HSE06 ΔSCF gives a Ga atom (bonded to 5 O at 1.83 to 2.04 Å; 2.6 Å from the defect's centre; 1.0 Å into the amorphous InGaZnO4 from the interface) at interstitial H (charge +1; 0.5 Å into the amorphous HfO2 from the interface) in a stack of amorphous HfO2/amorphous InGaZnO4 heterostructure (remark: atoms' shifts narrowly missed their lab check; one small model of the interface) a Ga 2p CLS vs. the same atom with the defect absent of 0.68 eV.
transition-state theory on HSE06-D3(BJ)//r²SCAN+rVV10 predicts that the reaction C3H9OSi* + H2 → C3H10OSi + H* at a full inhibitor layer of (dimethylamino)trimethylsilane (bound by SiMe3(NMe2) + H* → SiC3H9* + C2H7N; 2.7 per nm²) on a-Al2O3 with an OH site density of 7.2 sites/nm² (1.11 nm² cell, gas at 10 Pa) (remark: r2SCAN+rVV10 missed its lab check on layers' densities and losses; one patch of a glass that a learned potential made; the slab has a lower form) has an Arrhenius activation energy of the surface reaction starting from the adsorbed state at 250 °C of 1.98 eV, a log k (base 10, k in s⁻¹) for the surface reaction from the adsorbed state at 250 °C of -8.8, a log k_b (base 10, backward reaction, s⁻¹) at 250 °C of 10.4 and a log10 of the fraction of impinging molecules that react at 250 °C of -21.0.
rev-vdW-DF2 gives the surface dissociation step CH3OH* + * → CH2OH* + H* on N/Ti-terminated TiN(100) (remark: this method missed its lab check) an E_TS − E_IS, with the adsorbed reactant as initial state of 1.54 eV and an E_a,app (from the gas-phase reactant) of 0.81 eV.
HSE06//r²SCAN+rVV10 predicts that the removal of one surface atom as SiBr(g) on mixed H/Br-terminated Si(111), made from the one-H-per-top-Si-atom surface by replacing 2.6 H per nm² with Br (1.15 nm² cell) (remark: not checked against measurements; an upper bound) has an energy cost of removal at the easiest site found, with any ligands abstracted from the surface of 6.27 eV.
DFT-r2SCAN predicts that a C-on-O substitution adjacent to a Sc-on-Hf substitution in monoclinic hafnium oxide (charge +3, at a 3-fold site of O, C1 symmetry, local vibrational mode: the highest of 3, mainly a stretch of O-C) (remark: its lab check passed, but had no case like this) has a harmonic frequency ω of 1251 cm⁻¹, a harmonic LVM frequency (defect carbon as ¹³C instead of ¹²C) of 1221 cm⁻¹ and a harmonic wavenumber after ¹⁶O → ¹⁸O isotopic substitution of one oxygen atom 1.32 Å from the defect's carbon of 1232 cm⁻¹.
DFT (LDA) gives wurtzite GaN alloyed with La at 4.17% of the cation sites (stress-free, one quasi-random Ga46La2N48 cell) (remark: the same calculation in r2SCAN+rVV10 missed its lab check) an optical dielectric constant normal to the c-axis of 5.92 and a high-frequency dielectric constant parallel to the c axis of 6.07.
DFT-HSE06 predicts that substitutional N at the Se site in a freestanding 2H-WSe2 monolayer under a tensile biaxial strain of 2% (remark: such sites, shapes and spins missed their lab check) has a net spin polarization N_↑ − N_↓ in the +1 charge state of 0.0 μB, a d(N–W) to the nearest neighbour at q = +1 of 1.98 Å, an atomic charge of N by Bader partitioning, total charge +1 of -1.29 e, a net spin polarization N_↑ − N_↓ in the 0 charge state of 1 μB, a d(N–W) to the nearest neighbour at q = 0 of 2.00 Å and an atomic charge of N by Bader partitioning, total charge 0 of -1.29 e.
DFT-r2SCAN gives an O atom (neighbours Ga at 1.89 Å (which has 5 O), Ga at 1.96 Å (4 O), Ga at 2.02 Å (4 O), In at 2.58 Å (5 O); H at 2.29 Å; 1.7 Å from the defect) at an O vacancy holding one H (charge 0; as H on metal; the missing O was bonded to 3 Ga; nearest metals Ga at 1.7 Å, Ga at 1.8 Å, Ga at 2.2 Å, Ga at 3.4 Å and Ga at 3.5 Å) in amorphous In-Ga oxide (In:Ga = 1:5) (remark: not checked against measurements; a learned potential made the glass; it may ionize in a larger cell; this form is never the stable one in HSE06) a ¹⁷O isotropic hyperfine coupling constant of -130 MHz, an oxygen-17 principal hyperfine parameter A of smallest magnitude of -113 MHz, a principal value of A(¹⁷O) with the second-largest magnitude of -114 MHz and a largest-magnitude principal component of the oxygen-17 hyperfine interaction of -162 MHz.
transition-state theory on rev-vdW-DF2//r²SCAN+rVV10 gives the reaction [C4H9S]* + Ru(tmm)(CO)3 → [C4H9S]Ru(tmm)(CO)2* + CO (Ru(tmm)(CO)3 = tricarbonyl(trimethylenemethane)ruthenium) at a full inhibitor layer of butanethiol (bound by BuSH + OH* → C4H9S* + H2O; 3.8 per nm²) on disordered RuO2 adlayer on Ru(0001) with surface OH coverage of 3.8 per nm² (model of native RuOx on Ru) (1.57 nm² cell, gas at 10 Pa) (remark: not checked against measurements; its electronic state is in doubt; one patch of a glass that a learned potential made; with estimated vibrations) an Arrhenius activation energy of the surface reaction starting from the adsorbed state at 250 °C of 1.90 eV, a log k (base 10, k in s⁻¹) for the surface reaction from the adsorbed state at 250 °C of -5.8, a log k_b (base 10, backward reaction, s⁻¹) at 250 °C of 12.2 and a log10 of the fraction of impinging molecules that react at 250 °C of -19.4.
scalar-relativistic r²SCAN predicts that a free pair of neutral technetium and barium atoms (lowest electronic state found, head-on collision, by centre-of-mass energy) (remark: not checked against measurements; r2SCAN's free Tc atom has a configuration that isn't the lowest in CCSD(T)) has a r_min at 1 eV of 1.918 Å, a r_min at 3 eV of 1.831 Å, a r_min at 10 eV of 1.670 Å, a r_min at 30 eV of 1.474 Å and a r_min at 100 eV of 1.218 Å.
r²SCAN+rVV10 gives the reaction P-O + H2O → P-OH + H-O of one molecule with one P-O bond in B/P co-doped amorphous silica (3 B and 2 P per 14 Si, Si28B6P4O75 supercell) (at one 1.56 Å bond picked as typical, with the attacked P bonded to 4 O, and the leaving O to 1 P and 1 Si at an angle of 151° to the bond) (remark: barely checked against measurements; the glass is a bond-switching model; other bonds change too; probably about 0.2 eV too low, to judge by coupled cluster on molecules; the highest of 2 saddles; the H passes by way of another atom; includes the molecule's move from another atom, where it may react more easily; a higher saddle may lie on the way) an energy barrier relative to the most stable pre-reaction complex at the bond of 2.17 eV.
transition-state theory on optB88-vdW//r²SCAN+rVV10 gives the reaction Ru(EtCp)2 → C14H17Ru* + H* (by C-H scission; Ru(EtCp)2 = bis(ethylcyclopentadienyl)ruthenium) at a full inhibitor layer of butanethiol (bound by BuSH → C4H9S* + ½ H2; 5.7 per nm²) on clean Ru(0001) (1.57 nm² cell, gas at 10 Pa) (remark: not checked against measurements; a structure isn't fully relaxed; from a constrained structure, not a true saddle; with estimated vibrations) an Arrhenius activation energy of the surface reaction starting from the adsorbed state at 250 °C of 4.97 eV, a log k (base 10, k in s⁻¹) for the surface reaction from the adsorbed state at 250 °C of -35.1 and a log10 of the fraction of impinging molecules that react at 250 °C of -47.2.
DLPNO-CCSD(T)/CBS//B3LYP-D4 plus ωB97M-V/SMD solvation gives the HF-promoted aqueous hydrolysis of Si(OH)3-Cl at the Si-Cl bond (3 further explicit waters, etchant at 1 mol/L, direct path with no adduct) (remark: this method missed its lab check; the change with temperature is unreliable) a log10(k_Eyring/s⁻¹) per bond at 80 °C with 1 mol/L etchant of 2.6.
transition-state theory on optB88-vdW//r²SCAN+rVV10 predicts that bis(ethylbenzene)molybdenum adsorbed on a full inhibitor layer of (dimethylamino)trimethylsilane (bound by SiMe3(NMe2) → SiC5H14N* + ½ H2; 2.0 per nm²), less one molecule per cell, on clean W(110) (1.48 nm² cell) (remark: not checked against measurements; a structure isn't fully relaxed; with estimated vibrations) has an Arrhenius activation energy of molecular desorption at 250 °C of 2.27 eV, a log10(k_des/s⁻¹) for molecular desorption at 150 °C of -7.2, a log10(k_des/s⁻¹) for molecular desorption at 250 °C of -2.0 and a log10(k_des/s⁻¹) for molecular desorption at 350 °C of 1.5.
DFT-HSE06 predicts that interstitial N in α-quartz SiO2 (space group P3221) (with the pure elements as reservoirs) (remark: a lower state may be missing; not checked against measurements) has a defect formation energy E^f for a mid-gap Fermi level of 4.67 eV, an energetically most favorable charge state, Fermi level halfway between VBM and CBM of 0.00 e, a formation energy (charge +3, Fermi level at VBM) of 0.56 eV, a formation energy (charge +2, Fermi level at VBM) of 0.98 eV, a formation energy (charge +1, Fermi level at VBM) of 2.35 eV and a formation energy (charge 0, Fermi level at VBM) of 4.67 eV.
optB88-vdW//rev-vdW-DF2 predicts that the reaction 2 Co(iPr-amd)2(g) + 9 Al(CH3)3(g) + 3/2 H2(g) → Co2Al9(s) + 10 CH3CHCH2(g) + 8 HCN(g) + 21 CH4(g) (iPr-amd: N,N'-diisopropylacetamidinate) (remark: this method missed its lab check, putting depositions too far uphill) has a ΔE_el for the reaction of 2.75 eV, a ΔG at 200 °C with each gas at 1 bar of -14.85 eV, a ΔG at 300 °C with each gas at 1 bar of -18.26 eV and a ΔG at 400 °C with each gas at 1 bar of -21.60 eV.
LAK on r²SCAN geometries predicts that an O atom (bonded to 1 In, 1 Ga and 1 Zn; 2.77 Å from the defect) at an O vacancy (charge 0; the missing O was bonded to 2 Ga and 1 Zn; nearest metals Ga at 1.4 Å, Ga at 1.4 Å, Zn at 2.1 Å, In at 3.1 Å and Zn at 3.2 Å) in amorphous multicomponent oxide with In, Ga and Zn cations in a mole ratio of 1:1:2 (remark: such values missed their lab check; a learned potential made the glass) has a ¹⁷O C_Q of 4.74 MHz.
rev-vdW-DF2 gives SiH2CH3_ads → SiHCH3_ads + H_ads on silicon-terminated CoSi2(111) (remark: not checked against measurements) a reaction energy relative to isolated adsorbed species, without coadsorbate interactions of -0.38 eV.
DFT-r2SCAN predicts that the 11 O atoms (those within 4 Å of the defect) at interstitial H (charge -1; as H on metal; nearest metals In at 1.9 Å, In at 2.2 Å, In at 2.5 Å, In at 2.6 Å and Zn at 3.2 Å) in amorphous In-Ga-Zn oxide (In:Ga:Zn = 4:1:1) (remark: not checked against measurements; a learned potential made the glass; usually not the lowest form at this charge; includes a lasting rearrangement of the glass; without the cell's charged background, about 0.2 eV higher per unit of positive charge) has an average O 1s XPS binding-energy shift (initial-state approximation, referenced to the same atoms without the defect) of -0.01 eV.
DD-PBE0 on HSE06 geometries gives a Cu-on-Si substitution in sinoite (disilicon dinitride oxide) (charge 0, spin 3/2, about C1 symmetry) a total spin population on the Cu atoms of 0.97 electrons, a total spin population on the N atoms of 1.78 electrons, a total spin population on the O atoms of 0.20 electrons and a total spin population on the Si atoms of 0.04 electrons.
ωB97X-D3(BJ) gives gaseous HCN⁺ (doublet, cation of: hydrogen cyanide) a harmonic vibrational wavenumber (mode 1 of 4, in increasing order) of 607 cm⁻¹, a harmonic vibrational wavenumber (mode 2 of 4, in increasing order) of 776 cm⁻¹, a harmonic vibrational wavenumber (mode 3 of 4, in increasing order) of 1950 cm⁻¹ and a harmonic vibrational wavenumber (mode 4 of 4, in increasing order) of 3204 cm⁻¹.
harmonic transition-state theory on r²SCAN+rVV10//rev-vdW-DF2 gives the reaction Al(CH3CH(CH2)CH3)3I* + Cu* → Al(CH3CH(CH2)CH3)2I* + Cu(CH3CH(CH2)CH3)* on Al-terminated θ-CuAl2(001) (remark: the same calculation in rev-vdW-DF2 missed its lab check on barriers; the saddle is only one stage's, and another may be higher; DFT didn't follow the whole path; the saddle is mainly another motion than the bond's breaking) a 300 °C reverse rate constant per site at unit coverages, log10(k/s⁻¹) of 3.7.
B3LYP-D4/C-PCM with no outer waters predicts that the [Au(C6H5N3)(OH)(H2O)2]2+ cation in aqueous media (square planar, singlet, ligand bound by 1 ring N, protonated at ring N; ligand, in any protonation state: benzotriazole) has an Au–N_ring bond distance of 1.986 Å, a length of the Au–O(H) bond of 1.942 Å, a shortest Au–OH2 bond length of 2.053 Å and a max. gold–water bond length r(Au–O_w) of 2.078 Å.
rev-vdW-DF2//r²SCAN+rVV10 gives the ligand transfer Cl* + H(Me2amd) → Me2amd* + HCl (Me2amd = N,N'-dimethylacetamidinate), which hands Me2amd to a top Mg atom (originally bonded to 5 Cl) on MgCl2 (10-14) surface (1.56 nm² cell) (remark: not checked against measurements; the product has a lower form) an energy of the separated products relative to the separated reactants of 0.96 eV and an energy to desorb the gaseous product of 0.52 eV.
DFT-r2SCAN predicts that a freestanding 0.68-nm-thick (110)-oriented thin film of iridium (Ir) (space group No. 225) (5 atomic layers, with 9.5 H atoms/nm² adsorbed in an ordered layer on the top face) (remark: magnetic here, unlike the bulk, perhaps spuriously; functionals differ widely on its moments) has a DOS(E_F) normalised by the number of atoms in the conductor of 1.48 states/(eV atom).
DFT-PBEsol predicts that a single Ru adatom on Ta(110) with W in a quarter of its top layer (remark: the same calculation in r2SCAN+rVV10 missed its lab check on metal adatoms; the added element's arrangement is assumed) has an adsorption energy relative to the free atom (negative = bound) of -7.839 eV.
r²SCAN+rVV10 predicts that Ga-substituted m-phase ZrO2 (P21/c) with a Ga cation fraction of 6.25% and a compensating O-vacancy fraction of 1.56% (clamped to the polar phase's (001) plane at -1% biaxial strain, in its own lowest orientation, one quasi-random Zr30Ga2O63 cell) (remark: not checked against measurements) has a direction-averaged clamped-strain static permittivity of 19.5, a static κ normal to the film at fixed strain, long axis out-of-plane, 2-fold axis in-plane of 16.8, a tr(ε_∞)/3 of 4.85, a lowest eigenvalue of the clamped static dielectric tensor of 16.3, a middle eigenvalue of the static dielectric tensor at fixed strain of 20.7 and an ε_max^S (static, largest principal value) of 21.4.
CCSD(T)//ωB97X-D3(BJ) predicts that gaseous iPrOH (name: isopropanol) has a vertical ionisation energy (VIE) of 10.58 eV and an IE_ad of 10.03 eV.
r²SCAN-D4//ωB97X-D3(BJ) gives the reaction ZnCl(OSiH3)(g) + e⁻ → Zn(OSiH3)⁻(g) + Cl(g) (remark: not checked against measurements) a thermochemical reaction threshold ΔE(0 K) of 2.37 eV.
r²SCAN + T-matrix and Boltzmann transport gives a Fe-on-Ga substitution in gallium nitride (GaN) (neutral, 5 unpaired electrons, 1e20 defects/cm³) (remark: this method missed its lab check; leaves out scattering by the defect's spin or reorientation) a 300 K lattice thermal conductivity k_⊥c of 217 W/m-K and a c-axis lattice thermal conductivity κ_L at 300 K of 218 W/m-K.
ωB97M-V/SMD//B3LYP-D4 gives the first intermediate in the aqueous oxidation of the Ge-Si bond of GeH(GeH3)(SiH3)-SiH3 (a cluster model of SiGe) by HO2⁻ (3 further explicit waters, etchant at 1 mol/L, multistep oxidation; at this point: with the bond whole) a Wiberg bond order between the central Ge and the leaving Si of 0.62, an IAO partial charge of the central Ge of -0.23 e and an IAO partial charge of the leaving silicon atom of 0.76 e.
transition-state theory on HSE06-D3(BJ)//r²SCAN+rVV10 predicts that the reaction Si2H6(g) → SiH3* + SiH3* (dissociative adsorption) at the two atoms of one dimer (bare Si and bare Si) on H-terminated Si0.25Ge0.75(001)-(2×1) apart from the reaction site, pseudomorphically strained to Si (−3.0%) (2.36 nm² cell) (remark: r2SCAN+rVV10 missed its lab check on barriers; one random arrangement of the alloy) has a log10 of the number of barrier crossings per second per free site from the gas at 1 Torr, 300 °C of 3.4, a log10 of the number of barrier crossings per second per free site from the gas at 1 Torr, 400 °C of 3.2, a log10 of the number of barrier crossings per second per free site from the gas at 1 Torr, 500 °C of 3.0, a log10 of the surface reaction rate constant in s⁻¹, starting from the adsorbed state, at 300 °C of 8.6, a log10 of the surface reaction rate constant in s⁻¹, starting from the adsorbed state, at 400 °C of 9.1 and a log10 of the surface reaction rate constant in s⁻¹, starting from the adsorbed state, at 500 °C of 9.5.